First-principles data

* Cu$_3$S$_4$ (Fd-3m): DFT-r2SCAN total magnetic moment per atom 0.00 μB per atom